Simulation summary

At the ωB97M-V/SMD//B3LYP-D4 level, the third transition state in the aqueous cleavage of the Ge-N bond of GeF3-NHGe(OH)3 (a cluster model of the oxidised surface of a nitride of Ge) by water (3 further explicit waters, in pure water, associative path; at this point: H transfer) shows a Wiberg bond order (WBO) of the germanium–nitrogen bond to the leaving group of 0.67, an IAO partial charge of the central Ge of 1.84 e and an IAO charge on the leaving N of -0.99 e.